## Rb2NaUI6 [P21/c]
r2SCAN+U results
band centre from the valence band top (filled shells, I 5p): -2.36 eV

## perovskite copper(II) selenite [Pnma]
DFT-r2SCAN results
electrons per atom (filled shells, Cu 3d): 9.2
band centre from the valence band top (filled shells, Cu 3d): -2.01 eV
electrons per atom (filled shells, Se 4p): 2.1
band centre from the valence band top (filled shells, Se 4p): -5.29 eV
electrons per atom (filled shells, O 2p): 4.9
band centre from the valence band top (filled shells, O 2p): -3.49 eV

## Sc2Rh5CuSi2 [P4/mbm]
DFT-r2SCAN results
electrons per atom (filled shells, Sc 3d): 1.7
band centre from the Fermi level (filled shells, Sc 3d): -2.72 eV
electrons per atom (filled shells, Rh 4d): 8.4
band centre from the Fermi level (filled shells, Rh 4d): -2.88 eV
electrons per atom (filled shells, Cu 3d): 9.7
band centre from the Fermi level (filled shells, Cu 3d): -2.31 eV

## Mn3Pt4Au [Pmmm]
DFT-r2SCAN results
volume: 15.2 Å³ per atom

## C14H26CdN2O12 [P-1]
r2SCAN+rVV10 results
elastic constant (C24): 0.8 GPa
elastic constant (C25): -5.0 GPa
elastic constant (C26): 5.2 GPa
elastic constant (C34): -17.5 GPa
elastic constant (C35): -12.2 GPa
elastic constant (C36): 9.0 GPa

## RbLiSe [P4/nmm]
r2SCAN+rVV10 results
quadrupole coupling size (Li): 0.074 MHz
highest NQR line (Li): 0.037 MHz
field gradient Vzz (Se): 1.14 ×10²¹ V/m²
field gradient's asymmetry (Se): 0.00

## wadeite-type Rb2TiSi3O9
DFT-r2SCAN results
electron mass (along c): 1.8 m_e

## K3NaO(NO2)2 [Immm]
DFT-r2SCAN results
electron mass (along a): 4.7 m_e
electron mass (along b): 5.0 m_e
electron mass (along c): 23 m_e